Calculated properties

r2SCAN run on AgPdHf (No. 107) finished: density = 12.43 g/cm³, mean distance to the nearest neighbour = 2.806 Å, lattice constant a = 3.463 Å, lattice constant c = 8.752 Å, mean distance from the Hf site to its 10 nearest neighbours = 2.859 Å
r2SCAN run on AlGa6Li (No. 123), at a pressure of 10 GPa finished: density = 6.396 g/cm³, mean distance to the nearest neighbour = 2.716 Å, mean distance from the Li site to its 12 nearest neighbours = 2.718 Å
HSE06 run on CaBiAsO6 (P312) finished: density = 5.905 g/cm³, mean distance to the nearest neighbour = 1.935 Å, lattice constant a = 5.190 Å, lattice constant c = 5.064 Å, mean distance from the Bi site to its 6 nearest neighbours = 2.082 Å
r2SCAN run on SnGeS2 (No. 166) finished: density = 4.829 g/cm³, mean distance to the nearest neighbour = 2.784 Å, lattice constant a = 3.950 Å, lattice constant c = 39.01 Å, mean distance from the S site to its 6 nearest neighbours = 2.802 Å
HSE06 run on PbLa2ZnO6 (No. 148) finished: density = 7.849 g/cm³, mean distance to the nearest neighbour = 2.158 Å, lattice constant a = 5.850 Å, lattice constant c = 13.84 Å, mean distance from the Zn site to its 6 nearest neighbours = 2.106 Å
r2SCAN run on Ru2CuNiAl4 (P4mm) finished: density = 6.981 g/cm³, mean distance to the nearest neighbour = 2.518 Å, lattice constant a = 3.008 Å, lattice constant c = 11.36 Å, mean distance from the Cu site to its 14 nearest neighbours = 2.729 Å
r2SCAN run on Bi3Ga2AlCd3Te3 (No. 9) finished: density = 6.224 g/cm³, mean distance to the nearest neighbour = 2.739 Å, lattice constant a = 15.28 Å, lattice constant b = 13.67 Å, lattice constant c = 7.852 Å, β of the conventional cell = 100.0 °
r2SCAN run on LaCu3As2 (No. 164) finished: density = 7.624 g/cm³, mean distance to the nearest neighbour = 2.597 Å, lattice constant a = 4.158 Å, lattice constant c = 6.972 Å, mean distance from the Cu site to its first shell of neighbours = 2.639 Å
r2SCAN run on CoScSiC (No. 26) finished: density = 4.394 g/cm³, mean distance to the nearest neighbour = 1.983 Å, lattice constant a = 3.500 Å, lattice constant b = 5.180 Å, lattice constant c = 18.01 Å, mean distance from the Si site to its first shell of neighbours = 1.820 Å
r2SCAN run on Ru2Si (No. 194) finished: density = 9.676 g/cm³, mean distance to the nearest neighbour = 2.480 Å, lattice constant a = 4.152 Å, lattice constant c = 5.292 Å, mean distance from the Ru site to its first shell of neighbours = 2.667 Å [observed: Ru2Si (Pnma): density 9.749 g/cm³ (X-ray)]
r2SCAN run on In3GaBP5 (R3m) finished: density = 4.413 g/cm³, mean distance to the nearest neighbour = 2.335 Å, lattice constant a = 3.936 Å, lattice constant c = 48.80 Å, mean distance from the P site to its first shell of neighbours = 2.429 Å
r2SCAN run on Cu4Zr6TiY (No. 107) finished: density = 6.707 g/cm³, mean distance to the nearest neighbour = 2.849 Å, lattice constant a = 4.536 Å, lattice constant c = 22.59 Å, mean distance from the Ti site to its 13 nearest neighbours = 3.115 Å